First-principles data

compound & space group & method & directional harmonic mean hole mass ⟨1/m$_{h}$*⟩⁻¹ [mₑ] \\
\hline
MgSe$_{2}$Zn & Pna2$_{1}$, orthorhombic & PBEsol+U & 0.398 \\
KRb2Tl3I6 & C2/m & WC & 1.222 \\